crystal; space group; method; remark; result
VRe8; I4/mmm, No. 139; r2SCAN; -; average DOS within approximately ±0.2 eV of the Fermi level 0.882 states/eV per atom
B4P3As; I-42m, No. 121; EV93; doubtful; effective mass of electrons 0.32 m0